r2SCAN run on Nb7Zr in P4/mmm, #123 finished: E_compound − E_competing phases = 48 meV per atom, electronic density of states at the Fermi level N(EF) = 1.54 per eV per atom
r2SCAN run on Bi2O5Si in Aem2, #39 finished: E_compound − E_competing phases = 29 meV per atom